Simulation summary

Calculations on Mg3RuPd2Sn3 (P-62m) with r2SCAN yield a real permittivity ε′ at 633 nm of -1.9 and an imaginary part of the dielectric function at 633 nm of 13.